Calculations on LaYO4 (Cm) with DFT (PBEsol) yield a bulk modulus B<sub>0</sub> of 142 GPa. Calculations on GaSn2Bi (I-42d) with MACE-MPA-0 (machine-learned potential) yield a bulk modulus B<sub>0</sub> of 37 GPa. Calculations on Sc<sub>4</sub>HfRu (P4/mmm) with DFT (PBEsol) yield a bulk modulus B<sub>0</sub> of 77 GPa. Calculations on Ca<sub>2</sub>RuH<sub>6</sub> (Fm-3m) with WC yield a bulk modulus B<sub>0</sub> of 60 GPa. With r2SCAN meta-GGA, we obtain for HfTiCrIr (I4/mmm) (remark: doubtful) a bulk modulus B<sub>0</sub> of 171 GPa. Calculations on BaMg<sub>6</sub>Au<sub>4</sub> (P-6m2) with PET-OMAD-S (machine-learned potential) yield a bulk modulus B<sub>0</sub> of 60 GPa. Calculations on SrGaBi (Pnma) with DFT (PBEsol) yield a bulk modulus B<sub>0</sub> of 33 GPa. Calculations on Sn<sub>2</sub>NiF<sub>6</sub> (P-3) with SevenNet-0 (machine-learned potential) (remark: doubtful: it relaxed to a cell whose proportions differ from the given one's by over 8%) yield a bulk modulus B<sub>0</sub> of 32 GPa. Calculations on NbVAl<sub>2</sub> (P4/mmm) with MACE-MPA-0 (machine-learned potential) (remark: doubtful: the cell is unstable against strain in DFT) yield a bulk modulus B<sub>0</sub> of 169 GPa. Calculations on TaNi<sub>2</sub>Al<sub>5</sub> (I4/mmm) with PET-OMat-S (machine-learned potential) yield a bulk modulus B<sub>0</sub> of 137 GPa. With PET-OMat-S (machine-learned potential), we obtain for VCo<sub>2</sub>Ga<sub>3</sub> (P4/mmm) a bulk modulus B<sub>0</sub> of 157 GPa. Calculations on Ta<sub>2</sub>VSi<sub>2</sub> (P4/mbm) with PET-OMat-S (machine-learned potential) yield a bulk modulus B<sub>0</sub> of 200 GPa. With SevenNet-0 (machine-learned potential), we obtain for SrNiSiN (P4/nmm) (remark: doubtful: it relaxed to a cell whose proportions differ from the given one's by over 8%) a bulk modulus B<sub>0</sub> of 97 GPa. With EAM (force field), we obtain for PdNi<sub>2</sub> (Immm) a bulk modulus B<sub>0</sub> of 148 GPa. Calculations on TaPd5Al4 (P4/mmm) with DFT (PBEsol) yield a bulk modulus B<sub>0</sub> of 183 GPa. With MACE-MPA-0 (machine-learned potential), we obtain for Co<sub>2</sub>MoSi<sub>3</sub> (R3m) a bulk modulus B<sub>0</sub> of 185 GPa.